DFT results

PBEsol on r2SCAN geometries gives one impact of a neutral 25 eV Ar atom on free monolayer of h-BN (incident along the normal, on a line that passes 0.08 Å from N at the top and 1.38 Å from B at the top, slab at 0 K, at the moment of the greatest force on the projectile) (remark: not checked against measurements; one trajectory, not a mean) a system potential energy measured from that of the unperturbed target and the free projectile of 9.42 eV. r²SCAN predicts that a complex of a substitutional N impurity at the O site and a substitutional Zn impurity at the Al site (N_O–Zn_Al) in corundum (Al2O3) (lowest-energy structure taken separately for each charge) (remark: the supercell may bias an open shell's anisotropy; not checked against measurements) has a lowest eigenvalue of the elastic dipole tensor in charge state -1, with the Fermi level at the VBM (positive for lattice expansion) of 4.4 eV, an intermediate principal component of the defect elastic dipole in charge state -1, Fermi energy at the valence-band maximum, positive for a defect that expands the host of 15.6 eV and a P1 in the -1 charge state for EF = Ev (elastic dipole principal values ordered P1 ≥ P2 ≥ P3, positive for dilatation of the crystal) of 16.4 eV. PBEsol on rescaled r2SCAN geometries gives a free-standing 1.12 nm thick (0001) film of Re (P63/mmc) (5 atomic layers, 300 K, current along [1-100]) (remark: not checked against measurements) a ballistic conductance normalised to width of 18.9 G₀/nm, an area-normalized ballistic conductance of 1.31 ×10¹⁵ S/m², a ballistic conductance per unit area normalised by its bulk value of 1.14 and an electrical conductivity normalized to the bulk value for the same constant relaxation time of 1.29. r2SCAN with semicore states gives an O atom (bonded to 3 Ga at 1.86 to 1.98 Å) in amorphous Ga2O3 (defect-free, quenched sample 8) (remark: such values missed their lab check; a learned potential made the glass) a ¹⁷O quadrupolar coupling constant C_Q of 4.21 MHz. HSE predicts that V_O in a-In-Sn-O (In:Sn = 5:1) (average of 5 sites, O surrounded by 2 In + 1 Sn) (remark: a learned potential made the glass; not checked against measurements; the RPA puts such levels lower in energy; some of its traps are shallow in r2SCAN, and may ionise in a larger cell; leaves out sites that trap nothing; at some sites another trap is over 1 eV lower) has a (2+/0) CTL below the CBM of -0.66 eV. GGA-PBEsol predicts that an N interstitial located at the Sigma 9 (221)[1-10] symmetric tilt boundary in NiAl of CsCl type (Γ = 1/0.74 atoms/nm²) (remark: not checked against measurements; on the faces it's nearly two separate defects; the cut leaves faces that lie above the crystal's plain ones) has a Rice-Wang ΔW_sep per solute, most favorable free-surface site on either side of the fracture (< 0 embrittling) of -0.91 eV. HSE gives a substitutional C impurity at the O site (C_O) in rutile SnO2 (P4_2/mnm) (N↑ − N↓ equivalent to 0 μB at q = +4 and 1 μB at q = +3, higher-lying local minimum at q = +3) (remark: it has rearranged away from the named sites; one charge is never the lowest (negative U); the same atoms are lower as another defect; an unsure charge correction; such barriers missed their lab check, and real ones can be far lower) a hole capture barrier Eb (classical, CCD, initial charge state q = +3) of 0.45 eV. GGA-PBEsol gives layered hexagonal (held flat) AlN with Mg on 25% of the cation sites and Ta on 12.5% of the cation sites (clamped to the wurtzite phase's (0001) plane at -3% biaxial strain, one quasi-random Al30Mg12Ta6N48 cell) (remark: not checked against measurements) an energy relative to the wurtzite film of 421.6 meV per formula unit. HSE gives a substitutional Au impurity at the Sc site (Au_Sc) in bixbyite Sc2O3 (Wyckoff position 24d, coordinated by 6 O at an average distance of 2.12 Å) (remark: spin-orbit coupling matters here, and is left out; less sure for a partly filled d or f shell; a charge may not be stable; the host's gap may be too narrow) a (+/0) CTL above the VBM of 1.24 eV, a (+/0) CTL below the CBM of 4.47 eV, a (0/-) CTL above the VBM of 3.14 eV, a (0/-) CTL below the CBM of 2.57 eV, a (-/2-) CTL above the VBM of 3.19 eV and a (-/2-) CTL below the CBM of 2.52 eV. HSE06-D3(BJ)//r2SCAN+rVV10 gives the etch step (*Ge)Ge(OH)3 + HCl(g) → *GeH + GeCl(OH)3(g) (HCl breaking the last Ge-Ge back bond) on Ge(111), with one H on each top Ge atom (1.25 nm² cell) (remark: its k-points omit Γ, so the gap may be too wide) a vacuum-aligned lowest unoccupied level of the product slab, free of gaseous products of -3.05 eV. rev-vdW-DF2 gives AlH(CH3)2 adsorbed on Al-terminated RuAl(100) precovered with 1.9 chd per nm² (1.61 nm² cell, chd: 1,3-cyclohexadiene) a net charge of the adsorbed species by Bader analysis of -0.33 e, a change in surface work function after adsorption of 0.05 eV and a harmonic ν_max of the adsorbate of 2991 1/cm. HSE06 on r2SCAN geometries gives interstitial F at the core of the 90° Shockley partial dislocation with Si core atoms in SiC (F-43m) (Burgers vector 1/6⟨112⟩, line along ⟨110⟩, glide plane (111), core structure: glide set, with the double-period reconstruction, one defect per 12.3 Å of line) (remark: not checked against measurements) a thermodynamically stable defect charge state at the core, midgap Fermi level of 1 e, a thermodynamically stable defect charge state in bulk, midgap Fermi level of 1 e, a +1/-1 charge-state transition energy at the dislocation core, referenced to the bulk valence band edge of 2.06 eV and a charge transition level ε(+1/-1) in the bulk, relative to the VBM of 1.15 eV. r2SCAN on r2SCAN+rVV10 geometries predicts that a surface Zr atom (bonded to 6 O, and to Cl of the adsorbate; 1.3 Å below the adsorbate-free surface's top heavy atom; one of 4 alike) beside reacted SiMeCl3 (split into CH3Cl2Si (on O and Zr) and Cl (on Zr)) on clean m-ZrO2(-111) (θ = 0.75 nm⁻²) (remark: other products may be lower) has a ground-state q_Bader(Zr) of 2.63 e, a Bader charge on core-ionised Zr, counting the hole's positive charge of 2.66 e and a spread of the Zr 3d5/2 initial-state shifts across like atoms (highest minus lowest) of 0.37 eV. r²SCAN predicts that Zn at the coincidence interface of Ru(0001) with N-terminated wurtzite AlN(000-1) (one solute atom per 0.76 nm², matched at 4:3 surface cells, rotated by 30°, AlN strained by 0.5% and 0.5%) (remark: not checked against measurements; an idealized interface, with no sites tried inside the AlN; includes a transfer of charge that parted faces wouldn't have) has an E_seg^FS, solute from a bulk substitutional site in Ru to the AlN fracture surface (negative = binding) of -2.41 eV. rev-vdW-DF2 gives the band of the Si-O stretch of O bonded to Hf and Si (mixed with the O-C stretch of CH3 bonded to O; one mode per cell) at the reacting site after the step O-H* + Hf(OMe)4 → O-Hf(OMe)3* + MeOH on low-cristobalite SiO2(101) (single-silanol coverage: 4.9 nm⁻²) (simulation cell of 1.6 nm²) (remark: not checked against measurements; the product may have lower forms) a surface-normal component of the infrared intensity per cell of 530 km/mol. LAK ΔSCF on r2SCAN geometries predicts that an O atom (neighbours Ga at 1.83 Å (which has 3 O), Ga at 1.87 Å (4 O), In at 2.22 Å (5 O); 2.12 Å from the defect) at an O vacancy holding one H (charge +1; as H on metal; the missing O was bonded to 1 In and 2 Ga; nearest metals Ga at 1.6 Å, Ga at 2.0 Å, In at 2.5 Å, Ga at 3.3 Å and Ga at 3.6 Å) in amorphous In-Ga mixed oxide with a molar In-to-Ga ratio of 1:5 (remark: not checked against measurements; a learned potential made the glass; without the cell's charged background, about 0.2 eV higher per unit of positive charge) has an O 1s chemical shift in binding energy, referenced to the average of all O sites in the defect-free film of 0.29 eV.